Computed values

r2SCAN meta-GGA predicts that ThB₂C [R3̄m] has a bulk modulus K of 185 GPa.

r2SCAN meta-GGA predicts that Ta₃LaO₉ [P2₁/m] has a bulk modulus K of 139 GPa.

r2SCAN meta-GGA gives AlBeNa₃Si₂O₈ [P2₁2₁2] a bulk modulus K of 80 GPa.

r2SCAN meta-GGA gives ZnBa₂ [C2/m] a bulk modulus K of 12 GPa.

r2SCAN meta-GGA predicts that Al₄InAg₃Ca₂ [P4̄m2] has a bulk modulus K of 67 GPa.

r2SCAN meta-GGA gives SnInSr [P6₃/mmc] a bulk modulus K of 38 GPa.

r2SCAN meta-GGA predicts that WGe₂ [I4/mmm] has a bulk modulus K of 191 GPa.

r2SCAN+rVV10 gives AuAsO₂ [C2] a bulk modulus K of 43 GPa.

r2SCAN meta-GGA gives ordered Zr₀.₅Ti₀.₅W₂ [F4̄3m] a bulk modulus K of 224 GPa.

r2SCAN meta-GGA predicts that Ga₃ZnAg₄La₂ [P4̄m2] has a bulk modulus K of 82 GPa.

r2SCAN meta-GGA gives Fe₈MnHf₃ [R3m] a bulk modulus K of 154 GPa.

r2SCAN+U predicts that MgInCrO4 [P4122] has a bulk modulus K of 177 GPa.

r2SCAN+rVV10 predicts that SrC₄O₄·3H₂O [P1̄] has a bulk modulus K of 44 GPa.

r2SCAN meta-GGA gives SnNbScC [P6₃mc] a bulk modulus K of 135 GPa.

r2SCAN+U gives TaNiSr₂O₆ [I4/m] a bulk modulus K of 159 GPa.

r2SCAN meta-GGA gives CuSeS [Pmn2₁] a bulk modulus K of 78 GPa.